formula & space group & functional & remark & formation energy [eV per atom] \\
\hline
Ta$_4$Os$_3$Ru & C2, no. 5 & GGA-PBEsol & - & -0.2 \\
TaNbCN & P3m1, no. 156 & r²SCAN & - & -0.9 \\
Ti$_2$Al & Pnma, no. 62 & r²SCAN & - & -0.3 \\
Hf$_3$PAs & Cmcm, no. 63 & PET-OMat-S (machine-learned potential) & doubtful: it relaxed to a cell whose proportions differ from the given one's by over 8% & -0.8 \\
Ag$_9$Cu & P2/m, no. 10 & PET-OMat-S (machine-learned potential) & - & 0.0 \\
Zn6TeS5 & P31m & PET-OMAD-S (machine-learned potential) & - & -0.7 \\
Cr$_2$Pd$_3$Pt$_3$ & Fmmm, no. 69 & r2SCAN-L & doubtful: it includes the strain energy of another functional's geometry & -0.2 \\
Sr$_2$CdSb$_2$ & Cmc2$_1$, no. 36 & r²SCAN & - & -1.0 \\
HfZr5VSb2 & Amm2 & DFT-LDA & doubtful: it includes the strain energy of another functional's geometry & -0.5 \\
W$_4$Se$_2$STe$_5$ & Cm, no. 8 & r2SCAN+rVV10 & - & -0.3 \\
W5RuIr4 & P4/mmm & GGA-PBEsol & - & -0.2 \\
Zr$_2$CoGa & P2$_1$/m, no. 11 & r²SCAN & - & -0.4 \\